## Cs2OsO2Cl4 in I4/mmm, S substituting for Cl, 25% S
PBEsol results
net spin magnetization integrated over the cell: 1 μ_B
maximum atom-resolved spin moment: 0.354 μ_B

## LiNaSeO4 in No. 82, (100)-oriented surface, thickness t = 7.9 Å
TASK results
valence band maximum below the vacuum level: 7.85 eV

## NbVCo2 in P4/mmm
PBEsol results
frequency of the lowest Γ-point optical mode (negative values denote imaginary frequencies): 135.2 cm⁻¹

## Mg3Hf2TaN6 in C2/m
HSE06 results
remark: doubtful: it includes the strain energy of another functional's geometry
heat of formation: -1.38 eV per atom